With rev-vdW-DF2, we obtain for CCCC adsorbed on the Ir (111) facet a shortest interfacial C–Ir bond, adsorbate C to surface Ir of 2.01 Å and a r<sub>max</sub>(C–C), adsorbate-internal bonds of 1.39 Å.